1. β-Si3N4 in No. 176, H interstitial defect complexed with a H interstitial defect, charge 0, atom: N with 3 Si at 1.73 to 1.74 Å, 2.5 Å from the defect: r2SCAN meta-GGA ground-state q_Bader(N) -2.31 e, Bader charge difference Δq of N (defective minus pristine crystal) 0.00 e